We ran RPBE on the Σ65 (11 3 0)[001] symmetric tilt grain boundary in bcc W (remark: the same calculation in r2SCAN missed its lab check) and found that its GBE (grain boundary energy) is 2.445 J m-2.
We ran transition-state theory on ωB97M-V//r²SCAN+rVV10 on FC6H4NH2 adsorbed on a-Si3N4 with 4.3 NH2/nm² and 4.3 NH/nm² (surface cell area 1.16 nm², p = 10 Pa) (remark: not checked against measurements; one patch of a glass that a learned potential made; the reference surface relaxed to a lower form; the slab has a lower form) and found that its log10 θeq of the intact molecule at 250 °C, neglecting reactions is -5.5.
We ran PBEsol on Hf5Ir3 in P63/mcm (geometry optimized at the r²SCAN level) and found that its Sharvin conductance per unit area through the (0001) plane is 0.507 ×10¹⁵ S/m², its Sharvin conductance per unit area through the (10-10) plane is 0.295 ×10¹⁵ S/m², its Sharvin conductance per unit area through the (11-20) plane is 0.293 ×10¹⁵ S/m² and its Sharvin conductance per unit area through the (10-11) plane is 0.461 ×10¹⁵ S/m².
When LaPt in Cmcm is calculated with LAK (remark: not checked against measurements), the combined area of the spin-up and spin-down Fermi surfaces is 27.6 Å⁻², the average Fermi velocity is 6.39 ×10⁵ m/s and the density of states at the Fermi level is 0.734 states/(eV atom).
When extra H atom at an interstitial site near the amorphous HfO2/amorphous InGaZnO4 interface (amorphous HfO2 layer, 0.3 Å away from interface 1, bonded to 1 oxygen when the charge is +1, and to 1 indium and 1 zinc when it is -1) is calculated with HSE06 (remark: one site in one model; one charge is only metastable; its depth differs with its charge; this method missed its lab check; includes rebonding), the configuration-coordinate difference ΔQ between the +1 and -1 charge states is 12.2 amu^½ Å.
When the formation of CH3CH(CH3)CH3* and RuCl3* from Ru(CH3CH(CH2)CH3)Cl3* and H* on the Al termination of RuAl(100) is calculated with harmonic transition-state theory on optB88-vdW//rev-vdW-DF2 (remark: the same calculation in rev-vdW-DF2 missed its lab check on barriers; a lower minimum lies just before the saddle), the log10 of the forward rate constant in s⁻¹ at 200 °C, per site at unit coverages is 8.8, the log10 of the forward rate constant in s⁻¹ at 300 °C, per site at unit coverages is 9.6 and the log10 of the forward rate constant in s⁻¹ at 400 °C, per site at unit coverages is 10.2.
When a Nb-for-W substitution (Nb_W) in 2H-tungsten diselenide in P63/mmc is calculated with DD-RSH-CAM (remark: this method missed its lab check), the most positive stable charge state is 0.00 e and the lowest thermodynamically stable charge state is -1 e.
When wurtzite Ga0.75Sc0.25N doped with 8.33% B on the cation sites (fully relaxed, single Ga32Sc12B4N48 SQS, single domain) is calculated with r2SCAN (remark: not checked against measurements), the piezoelectric coefficient e33 is 1.47 C/m², the piezoelectric coefficient e31 is -0.40 C/m², the piezoelectric coefficient e15 is -0.24 C/m² and the effective thin-film piezoelectric coefficient e31,f is -1.01 C/m².